Simulation summary

intermetallic Fe₄CoPt₃ in I4/mmm | r2SCAN | magnetic moment 1.93 μB per atom
EuAsO₂Br in P2₁/m | r2SCAN | other spins edge below the valence band top 3.14 eV | other spins edge above the conduction band bottom 0.05 eV
magnesium iron molybdenum oxide Mg₂FeMoO₆ in P1 | r2SCAN+U | bulk modulus 140 GPa
hafnium zirconium antimonide HfZrSb in P4/nmm | r2SCAN | mean Bader basin volume (Hf) 18.1 Å³ | mean Bader basin volume (Zr) 17.9 Å³ | mean Bader basin volume (Sb) 30.9 Å³